DFT results

Calculations on Mg₄Te₅Zn (space group R3m) with DFT (r2SCAN) yield a CBM effective mass of 0.19 m₀.
Calculations on AlCuO₂ (space group Pna2₁) with DFT (r2SCAN) yield a CBM effective mass of 0.55 m₀.
With GLLB-SC, we obtain for SnSi5 (space group I-4m2) a CBM effective mass of 0.29 m₀.
With DFT (r2SCAN), we obtain for Rb2InLaS4 (space group P2/m) a CBM effective mass of 0.27 m₀.
With DFT-PBEsol, we obtain for AcHLiP (space group P4/nmm) a CBM effective mass of 0.22 m₀.
With r²SCAN+D3(BJ), we obtain for GaN₅Sc₄ (space group R3̄m) a CBM effective mass of 0.34 m₀.
Calculations on HgMgS₅Zn₃ (space group R3m) with DFT (r2SCAN) yield a CBM effective mass of 0.20 m₀.
With DFT-PBEsol, we obtain for CdMg₂PbSe₆Zn₂ (space group Cm) a CBM effective mass of 0.26 m₀.
Calculations on BeMg2O3 (space group Imm2) with r²SCAN+rVV10 yield a CBM effective mass of 0.39 m₀.
With DFT (LDA), we obtain for HgO₆V₂ (space group Amm2) a CBM effective mass of 0.95 m₀.
With r²SCAN+rVV10, we obtain for Cu₂GeS₃SeZn (space group Cm) a CBM effective mass of 0.14 m₀.
With HSEsol, we obtain for AlInPSb (space group P222₁) a CBM effective mass of 0.15 m₀.
With DFT (r2SCAN), we obtain for Cd₂Hg₄S₅Se (space group Cm) a CBM effective mass of 0.04 m₀.
With vdW-DF-cx+U, we obtain for BaSrWMoO8 (space group I-4) (remark: doubtful) a CBM effective mass of 2.98 m₀.
With DFT (r2SCAN), we obtain for K₃Sc₃SeTe₅ (space group Cm) (remark: doubtful) a CBM effective mass of 0.69 m₀.
Calculations on BeMg₄SSe₄ (space group R3m) with DFT-PBEsol yield a CBM effective mass of 0.20 m₀.